Computed values

F-doped 180° (100) domain wall (F on the O site) in the polar orthorhombic Pca2_1 phase of Hf₀.₅Zr₀.₅O₂, with the tetragonal pattern reversed and the polar layers in register, cations ordered in planes that alternate along c, charge +1, defect at (0.25, 0.75, 0.25) of the non-polar parent's cell, 3-fold O site, one defect per 51 Å² of wall, wall moving with oxygen crossing the cation plane by r2SCAN on r2SCAN+rVV10 geometries (remark: not checked against measurements) → barrier for the same area of wall without the defect 0.105 eV
SiBr2I2 adsorbed on Si-terminated tetragonal MoSi2(112) by detailed balance with unit sticking on RPBE//rev-vdW-DF2 (remark: the same calculation in rev-vdW-DF2 missed its lab check on binding energies; an adsorbate has partly split) → log10 of the desorption rate constant in s⁻¹ (200 °C) 10.9, log10 of the desorption rate constant in s⁻¹ (300 °C) 11.8, log10 of the desorption rate constant in s⁻¹ (400 °C) 12.4
Cu₂O(100) with a bridging OH density of 5.6 nm⁻², as a model of the native oxide on Cu, acetic acid adsorbed, 1.43 nm² surface unit cell by r2SCAN+rVV10 → change in the cell's dipole moment on adsorption (positive if its positive end points outward) 0.16 e Å, zero-point correction to the adsorption energy 0.05 eV, harmonic entropy of adsorption (250 °C, 1 bar) -173 J/(mol K)
gas-phase dissociation ZrCl3(NHMe) → ZrCl3 + NHMe by CCSD(T)//ωB97X-D3(BJ) (remark: not checked against measurements) → bond dissociation energy at 0 K 4.11 eV
elementary step CH₃NHCH₂CH₂* → CH₃NHCH₂CH* + H* at the Ni/Si-terminated (111) surface of NiSi by harmonic transition-state theory on optB88-vdW//rev-vdW-DF2 (remark: the same calculation in rev-vdW-DF2 missed its lab check on barriers) → log10 of the forward rate constant in s⁻¹ (200 °C) -3.5, log10 of the forward rate constant in s⁻¹ (300 °C) -0.6, log10 of the forward rate constant in s⁻¹ (400 °C) 1.4, log10 of the backward rate constant in s⁻¹ (300 °C, per site at unit coverages) -3.1
diamond cubic silicon, B_Si–N_Si pair, charge -1, spin 1/2, about C3v symmetry, nucleus: Si with 4 Si at 2.35 to 2.36 Å, 3.42 Å from the atom with the most spin, mean of 3 alike by DFT-HSE06 (remark: sensitive to the k-mesh; the isotropic part lacks core polarization) → principal ²⁹Si hyperfine value (smallest in size) -50.5 MHz, principal ²⁹Si hyperfine value (middle in size) -53.1 MHz, principal ²⁹Si hyperfine value (largest in size) -60.6 MHz
the reaction Co(tmeda)Cl2* + Si* → Co(tmeda)Cl* + SiCl* on Co/Si-terminated CoSi(100) precovered with 14.1 Si per nm², 1.56 nm² cell, tmeda: tetramethylethylenediamine by harmonic transition-state theory on optB88-vdW//rev-vdW-DF2 (remark: the same calculation in rev-vdW-DF2 missed its lab check on clean surfaces' barriers; the surface itself rearranges; an adsorbed state may be short-lived; may be too fast, as any rise to the separated fragments isn't counted) → log10 of the forward rate constant in s⁻¹ (200 °C, per site at unit coverages) 8.8, log10 of the forward rate constant in s⁻¹ (300 °C, per site at unit coverages) 9.7, log10 of the forward rate constant in s⁻¹ (400 °C, per site at unit coverages) 10.3
diamond-cubic Ge (space group Fd-3m), As on Ge's site next to B on Ge's site, at the measured lattice, charge 0, atom: Ge with 3 Ge at 2.45 to 2.47 Å and 1 As at 2.52 Å, 2.5 Å from the defect by r2SCAN ΔSCF (remark: such values missed their lab check; one k-point can split like atoms by about 0.3 eV) → core-level Ge 2p binding-energy shift (relative to the perfect crystal) 0.31 eV, initial-state part of the Ge 2p shift (relative to the perfect crystal) 0.30 eV, final-state (screening) part of the Ge 2p shift (relative to the perfect crystal) 0.01 eV
gaseous BHMeCl, name: chloro(methyl)borane by ωB97M-V//ωB97X-D3(BJ) (remark: not checked against measurements; the ion is at best metastable) → adiabatic electron affinity -0.31 eV, anion vertical detachment energy 0.40 eV
isolated Ta atom on a suspended pristine GaSe monolayer by RPBE on r2SCAN+rVV10 geometries (remark: not checked against measurements; the highest hop lies on one face, not in the crossing; a lower state that displaces an atom of the sheet isn't counted) → barrier to pass through the sheet from its deepest site 3.17 eV
Pt adatom on free-standing graphene with a tetravacancy (one C and its three nearest neighbours removed) by RPBE on r2SCAN+rVV10 geometries (remark: the same calculation in r2SCAN+rVV10 missed its lab check) → binding energy (at its deepest site, against the free atom, positive if bound) 3.95 eV, energy relative to an adatom on the pristine sheet (at its deepest site) -2.86 eV
reaction Ir(Me-amd)* + H* → Ir* + HMe-amd* on Si-terminated IrSi(011) (axes b < a < c), HMe-amd: N,N'-dimethylacetamidine, Me-amd: N,N'-dimethylacetamidinate by harmonic transition-state theory on r2SCAN+rVV10//rev-vdW-DF2 (remark: the same calculation in rev-vdW-DF2 missed its lab check on barriers; the saddle is only one stage's, and another may be higher; DFT didn't follow the whole path) → log10 of the backward rate constant in s⁻¹ (300 °C, per site at unit coverages) 9.2
gaseous Ru(allyl)Br(CO), name: (allyl)bromo(carbonyl)ruthenium by binary-encounter-Bethe (BEB) theory on Hartree-Fock orbitals with an ωB97M-V threshold (remark: not checked against measurements; Hartree-Fock's electronic state may differ from DFT's) → total electron-impact ionization cross section at 10 eV 0.301 Å², total electron-impact ionization cross section at 12 eV 1.27 Å², total electron-impact ionization cross section at 15 eV 3.39 Å², total electron-impact ionization cross section at 20 eV 7.03 Å², total electron-impact ionization cross section at 30 eV 12.6 Å², total electron-impact ionization cross section at 50 eV 17.3 Å²
elementary step CH₃N(CH₃)CHCH₂* → CH₃N(CH₃)CCH₂* + H* at the Al/Ni-terminated (110) surface of NiAl by harmonic transition-state theory on RPBE//rev-vdW-DF2 (remark: the reactant is unbound in this method, so this means little) → log10 of the forward rate constant in s⁻¹ (200 °C) 3.2, log10 of the forward rate constant in s⁻¹ (300 °C) 5.0, log10 of the forward rate constant in s⁻¹ (400 °C) 6.3
Al2O3, recoiling Al atom, corundum structure, bonded to 6 O, 190-atom cell at 0 K, kicked about 3° off the line of one of its bonds, away from that neighbour, 14° from pointing at a bonded neighbour, 61° from the c axis, on a line that passes 0.5 Å from the O atom 1.9 Å ahead by r2SCAN molecular dynamics (remark: this method missed its lab check in oxides) → threshold displacement energy (for any lasting damage) 28.4 eV, threshold displacement energy (for a Frenkel pair, not necessarily of the struck atom) 28.4 eV
amorphous Ga-Zn oxide (Ga:Zn = 1:1), O atom (bonded to 3 Ga; 3.41 Å from the defect) at interstitial H (charge +1; as a hydroxyl; nearest metals Zn at 2.3 Å, Zn at 2.4 Å, Zn at 2.5 Å, Zn at 2.8 Å and Zn at 3.2 Å) by DFT-r2SCAN (remark: such values missed their lab check; a learned potential made the glass) → quadrupole coupling C_Q of ¹⁷O 3.99 MHz, field-gradient asymmetry η 0.26